First-principles data

compound; system; method; remark; smallest bonded W–C distance [Å]; longest W–C bond [Å]; length of the shortest bond from tungsten to surface aluminum [Å]; largest W(adsorbate)–Al(surface) bond distance [Å]; vertical position with respect to the top non-H surface atom prior to adsorption [Å]
clean Al(111) surface; "W atom (in C5O5W; bonded to 5 C, and to 3 Al of the surface) of the adsorbed product of the step W(CO)6 → W(CO)5* + CO*, adsorbate coverage of 0.91 per nm²"; r2SCAN+rVV10; the product may have lower forms; 1.99; 2.05; 3.01; 3.04; 2.7